First-principles data

At the HSE06 hybrid DFT level, Ca₂GaSbN₄ in Pmn2₁, #31 shows an E_form of -0.43 eV per atom.

According to r2SCAN meta-GGA, Li₃Pd₃Be₂ in P4mm, #99 has an E_form of -0.38 eV per atom.